Simulation summary

According to rVV10, Ga₅Sb₃N₇As in P3m1 (on the lattice of Ga5Al3N7As) has a density of states within about 0.4 eV of the Fermi level of 0.176 states/eV per atom.
According to GW (G0W0 from r²SCAN), C₁₄H₂₀MnN₂O₁₀ in P1̄ has a calculated band gap of 4.90 eV.